TiN(111)/orthorhombic Hf0.5Zr0.5O2/TiN(111) stack with 5.6 additional O atoms per nm², N atom (bonded to 6 Ti at 2.06 to 2.16 Å; 3.0 Å from the defect's centre; 1.1 Å into the electrode from the electrode's outer plane that the polarization points towards) at Cl on O's site (1.5 Å into the orthorhombic Hf0.5Zr0.5O2 from the electrode's outer plane that the polarization points towards) in a stack | LAK ΔSCF on r2SCAN geometries (remark: atoms' shifts narrowly missed their lab check; one small model of the interface; the oxide has a head-to-head domain wall) | N 1s CLS vs. the same atom with the defect absent -0.10 eV